DFT results

* dissociation of adsorbed HCOOH into adsorbed CHOH and O on Rh(211) at an EtCp precoverage of 1.7 nm⁻², A = 1.78 nm²: rev-vdW-DF2 (remark: this method missed its lab check on clean surfaces' barriers) transition-state energy relative to the adsorbed reactant 0.85 eV, activation energy of the reverse reaction from the separately adsorbed products 1.20 eV
* CH4* → CH3* + H* on Ir(100): RPBE//rev-vdW-DF2 (remark: the reactant is unbound in this method, so this means little) transition-state energy relative to the adsorbed reactant 0.64 eV
* the reaction NH3* → NH2* + H* on Ru(10-15) precovered with 1.8 (EtCp) per nm², 1.69 nm² cell: optB88-vdW//rev-vdW-DF2 (remark: the same calculation in rev-vdW-DF2 missed its lab check on clean surfaces' barriers) transition-state energy relative to the adsorbed reactant 0.96 eV, activation energy of the reverse reaction from the separately adsorbed products 1.65 eV
* CH3CHCHC(ads) → CH2CHCHC(ads) + H(ads) on Al/Cu-terminated θ-CuAl2(101): rev-vdW-DF2 (remark: this method missed its lab check) transition-state energy relative to the adsorbed reactant 1.26 eV
* decomposition of *HCOOH to *HCO and *OH on CH2CHCH2-modified Mo(110) (CH2CHCH2 coverage 2.7 nm⁻²), A = 1.12 nm²: r2SCAN+rVV10//rev-vdW-DF2 (remark: the same calculation in rev-vdW-DF2 missed its lab check on clean surfaces' barriers) transition-state energy relative to the adsorbed reactant 0.31 eV